Crystal, Space group, System, Method, Cell parameter a [Å], Length of lattice vector b [Å], Unit-cell parameter c [Å], avg. dopant–NN distance (4 neighbors) [Å], per-atom volume change ΔV/V0 [%]
In7GaAsSb7, "P1, triclinic", "Se substituting for Sb (site 2 of 7), 1 out of 14", GGA-PBEsol, 4.555, 7.858, 14.94, 2.788, -0.228